* orthorhombic W<sub>3</sub>S<sub>8</sub>O (Cmmm, #65): HSE12s+SOC (remark: doubtful: the cell and its end members may not have kept one structure) enthalpy of mixing ΔH<sub>mix</sub> from the P6/mmm end members WO<sub>3</sub> and WS<sub>3</sub> 213.8 meV atom⁻¹
* tetragonal intermetallic Cu<sub>2</sub>AuIn (P4/mmm, #123): LAK ΔH<sub>f</sub> -0.04 eV per atom
* kesterite Cu2ZnSnSe4 (I-4), +2% biaxial strain in the (001) plane, other dimensions held: DFT-PBEsol strain-induced change in total energy 7.696 meV atom⁻¹, direction-averaged in-plane stress σ<sub>ip</sub> (positive for tension) 2.604 GPa
* B2AsSb (R3m), on the lattice of B2PSb: DFT-r2SCAN nearest-neighbor distance averaged over all atoms 2.084 angstrom, average of the 4 shortest interatomic distances from the As site 2.085 angstrom